First-principles data

DFT (PBEsol) gives neutral V_{S} (6-fold site) in LiSbS₂ (R-3) (supercell size: 48 atoms, reference: pure elements) a defect formation energy of 1.49 eV.
r²SCAN+D3(BJ) predicts that a neutral As vacancy (site 4 of 4) in As8Te3 (C2/m) (33-atom cell, Te-rich) has a defect formation energy of 1.69 eV.
MACE-MPA-0 (machine-learned potential) predicts that neutral V_{La} in LaAuS₂ (Pbcm) (supercell size: 32 atoms, reference: pure elements) has a defect formation energy of 6.34 eV.
MACE-MPA-0 (machine-learned potential) gives neutral In_{Ga} in ordered In₀.₇₅Ga₀.₂₅Te₀.₂₅S₀.₇₅ (Pm) (supercell size: 32 atoms, reference: pure elements) (remark: doubtful: it relaxed to a cell whose proportions differ from the given one's by over 8%) a defect formation energy of 0.02 eV.
DFT (r2SCAN) gives neutral V_{Ta} (site 2 of 2) in TiTa₂Nb₃C₃ (R3) (supercell size: 36 atoms, reference: pure elements) a defect formation energy of 5.43 eV.
r²SCAN+rVV10 gives a neutral Mn vacancy (site 3 of 3) in BaMnO3 (R3m) (30-atom cell, from the pure elements) a defect formation energy of 8.55 eV.
PET-OMat-S (machine-learned potential) predicts that neutral Al_{Ni} (next to 6 Al and 4 Ni) in CaNi₅Al₇ (Imm2) (supercell size: 26 atoms, reference: pure elements) has a defect formation energy of -0.07 eV.
DFT (PBEsol) gives neutral Oᵢ in MgSnFeF₆ (C2) (supercell size: 27 atoms, reference: pure elements) a defect formation energy of -1.95 eV.